Computed values

With r²SCAN+rVV10 with HSE06 band edges, we obtain for Li on Cd's site in wurtzite CdSe (space group P63mc) (with the pure elements as reservoirs) (remark: not checked against measurements) a defect formation energy E^f for a mid-gap Fermi level of -0.23 eV and a most stable charge state with the Fermi level at midgap of -1 e.
With binary-encounter-Bethe (BEB) theory on Hartree-Fock orbitals with an ωB97M-V threshold, we obtain for gaseous OsOCl4 (name: tetrachlorooxoosmium) (remark: not checked against measurements; its ionization threshold is unsure; Hartree-Fock's electronic state may differ from DFT's) a total EI cross section (12 eV) of 0.185 Å², a total EI cross section (15 eV) of 1.51 Å², a total EI cross section (20 eV) of 5.18 Å², a total EI cross section (30 eV) of 10.7 Å², a total EI cross section (50 eV) of 15.6 Å² and a total EI cross section (70 eV) of 16.7 Å².
Calculations on wurtzite Al0.67Sc0.33N with Zn on 4.17% of the cation sites and Si on 4.17% of the cation sites (stress-free, one quasi-random Al28Sc16Si2Zn2N48 cell) with r²SCAN+rVV10 yield a √(C33^D/ρ) of 8.64 km s⁻¹.
Calculations on an inhibitor layer of pyridine (bound by pyridine → C5H4N* + ½ H2) on bare TiN(100) (1.78 nm² cell, 0.6 molecules per nm²) with r²SCAN+rVV10 (remark: its electronic state is in doubt) yield an A_vdW/A_surface, with A_vdW the area covered by the molecules' van der Waals spheres of 0.12, a maximum pinhole diameter of 12.1 Å and a mean height of the topmost atoms of the molecules above the surface of 5.5 Å.